{"compound": "antifluorite Li2Te", "method": "DFT (PBEsol)", "CBM effective mass [mₑ]": 0.34}
{"compound": "Zn4Te3Se", "space_group": "P-43m", "method": "vdW-DF-cx", "CBM effective mass [mₑ]": 0.08}
{"compound": "ZnGeN2", "space_group": "No. 166", "system": "(0001) plane strained biaxially by +2.4%, remaining dimensions unchanged", "method": "DFT (PBEsol)", "CBM effective mass [mₑ]": 0.58}
{"compound": "rock-salt SrTe", "space_group": "Fm-3m", "system": "+2.4% biaxial strain in the (110) plane", "method": "WC", "remark": "doubtful", "CBM effective mass [mₑ]": 0.35}
{"compound": "BN", "space_group": "F-43m", "system": "-0.5% biaxial strain in the (111) plane", "method": "PW91", "CBM effective mass [mₑ]": 0.39}
{"compound": "zinc-blende ZnO", "system": "at 15 gigapascals", "method": "RPBE", "CBM effective mass [mₑ]": 0.14, "measured": "ZnO (P63mc) at ambient pressure: electron mass = 0.26 m_e (average over directions if wurtzite)"}
{"compound": "Ga2AlP2Sb", "space_group": "No. 119", "method": "DFT (PBEsol)", "CBM effective mass [mₑ]": 0.10}
{"compound": "BAs", "space_group": "No. 187", "method": "r2SCAN+rVV10", "CBM effective mass [mₑ]": 0.35}
{"compound": "TiSiC2", "space_group": "P3m1", "system": "+2% uniaxial strain along [0001]", "method": "DFT (LDA)", "remark": "doubtful", "CBM effective mass [mₑ]": 0.25}
{"compound": "LaOCl", "space_group": "No. 129", "method": "DFT (PBEsol)", "CBM effective mass [mₑ]": 0.70}
{"compound": "MgLi2O2", "space_group": "P-3m1", "method": "r2SCAN+D3(BJ)", "CBM effective mass [mₑ]": 0.54}
{"compound": "rock-salt BaTe", "space_group": "No. 225", "system": "+2% (001) biaxial strain", "method": "DFT (PBEsol)", "remark": "doubtful", "CBM effective mass [mₑ]": 0.36}
{"compound": "YGaN2", "space_group": "No. 156", "method": "rSCAN", "CBM effective mass [mₑ]": 0.16}
{"compound": "GaAlSb2", "space_group": "No. 115", "system": "-1.2% (001) biaxial strain", "method": "DFT (LDA)", "CBM effective mass [mₑ]": 0.11}
{"compound": "AgNO3", "space_group": "R-3c", "method": "DFT (LDA)", "remark": "doubtful", "CBM effective mass [mₑ]": 2.40}
{"compound": "ScInN2", "space_group": "No. 123", "system": "at 12 gigapascals", "method": "SCAN", "remark": "doubtful", "CBM effective mass [mₑ]": 0.37}